Computed values

Sr3Pd7Si2 [C2/m], neutral Sr interstitial, 36-atom cell / r²SCAN / density of states within about 0.4 eV of the Fermi level 0.383 states/eV per atom
In2Ga3As3Sb2 [#8], Ga_In× defect, vs. pure elements, 30 atoms/cell / rev-vdW-DF2 (remark: doubtful: it includes the strain energy of another functional's geometry) / formation energy -0.30 eV
Ti-Ag compound Ti3Ag [#129], (100) surface, 8.6 Å thin film / PET-OMAD-S (machine-learned potential) / surface energy 1.91 J/m2
Pd-Au-Cu-Sn compound Pd2Au3CuSn6 [#12], (110) surface, 8.2 Å thin film / PBEsol / surface energy 0.95 J/m2